* deposition of Mo(s) from MoOCl₃(g) and 3/2 H₂(g), releasing 1/2 O₂(g) and 3 HCl(g): CCSD(T) with measured sublimation enthalpies 298 K reaction enthalpy 1.83 eV
* Ru(PF₃)₅ (g) + 15 CH₃CH₂OH (g) = Ru (s) + 15 CH₃CHO (g) + 5 PH₃ (g) + 15 HF (g): CCSD(T) with measured sublimation enthalpies 298 K reaction enthalpy 20.20 eV
* W(C₆H₆)₂(g) + Si₂H₆(g) → WSi₂(s) + 6 C₂H₂(g) + 3 H₂(g): ωB97M-V with measured sublimation enthalpies and rev-vdW-DF2's formation energy of the solid (remark: this method missed its lab check) 298 K reaction enthalpy 8.70 eV
* reaction Rh(C2H4)2(acac)(g) + 9/2 CH3CH(CH3)OH(g) → Rh(s) + Hacac(g) + 9/2 CH3C(CH3)O(g) + 4 CH4(g), Hacac: acetylacetone (enol), acac: acetylacetonate: ωB97M-V with measured sublimation enthalpies (remark: this method missed its lab check) 298 K reaction enthalpy -2.25 eV
* reaction Ni(dmap)2(g) + 2 SiH3CH3(g) → NiSi2(s) + 2 CH3CHCHN(CH3)CH3(g) + 2 CO(g) + 7 H2(g), dmap: 1-dimethylamino-2-propoxide: CCSD(T) with measured sublimation enthalpies and rev-vdW-DF2's formation energy of the solid 298 K reaction enthalpy 3.04 eV
* reaction Co(acac)2(g) + 2 SiH2I2(g) → CoSi2(s) + 3 C2H2(g) + 4 CO(g) + 6 H2(g) + 2 I2(g), acac: acetylacetonate: ωB97M(2) with measured sublimation enthalpies and rev-vdW-DF2's formation energy of the solid (remark: the same calculation in ωB97M-V missed its lab check) 298 K reaction enthalpy 11.97 eV
* reaction IrCl(CO)3(g) + 1/2 chd(g) → Ir(s) + 1/2 C6H6(g) + 3 CO(g) + HCl(g), chd: 1,3-cyclohexadiene: CCSD(T) with measured sublimation enthalpies 298 K reaction enthalpy 1.18 eV
* the reaction Mo(C6H6)2(g) + 4 SiH3Cl(g) → MoSi2(s) + 2 C6H6(g) + 2 SiCl2(g) + 6 H2(g): CCSD(T) with measured sublimation enthalpies and rev-vdW-DF2's formation energy of the solid 298 K reaction enthalpy -0.69 eV
* reaction TiCpCl3(g) + 7/2 SiH4(g) → TiSi2(s) + 3/2 SiCl2(g) + 5/2 C2H4(g) + 9/2 H2(g): ωB97M-V with measured sublimation enthalpies and rev-vdW-DF2's formation energy of the solid (remark: this method missed its lab check) 298 K reaction enthalpy 1.66 eV
* reaction 2 Ta(CH3O)5(g) + 11 [Al(CH3)2Cl]2(g) → Ta2Al(s) + 10 Al(CH3O)(CH3)2(g) + 11 Al(CH3)Cl2(g) + 13 CH3(g): ωB97M(2) with measured sublimation enthalpies and rev-vdW-DF2's formation energy of the solid (remark: the same calculation in ωB97M-V missed its lab check) 298 K reaction enthalpy 37.51 eV
* reaction NbF5(g) + 2 SiCl4(g) + 13/2 H2(g) → NbSi2(s) + 8 HCl(g) + 5 HF(g): CCSD(T) with measured sublimation enthalpies and rev-vdW-DF2's formation energy of the solid 298 K reaction enthalpy 7.72 eV
* the reaction 3 Rh(C2H4)2Cp(g) + 8 SiH3Cl(g) → Rh3Si4(s) + 3 CpH(g) + 4 SiCl2(g) + 6 C2H4(g) + 21/2 H2(g): ωB97M-V with measured sublimation enthalpies and rev-vdW-DF2's formation energy of the solid (remark: this method missed its lab check) 298 K reaction enthalpy -0.76 eV
* the reaction Ti(C6H6)2(g) + 3 Al(CH3)3(g) → Al3Ti(s) + 7/2 C6H6(g) + 9 H2(g): ωB97M(2) with measured sublimation enthalpies and rev-vdW-DF2's formation energy of the solid (remark: the same calculation in ωB97M-V missed its lab check) 298 K reaction enthalpy 1.89 eV
* reaction Ni(CH2CHCH2)Cp(g) + SiH2Cl2(g) → NiSi(s) + 8/5 CpH(g) + 1/5 H2(g) + 2 HCl(g): CCSD(T) with measured sublimation enthalpies and rev-vdW-DF2's formation energy of the solid 298 K reaction enthalpy 0.43 eV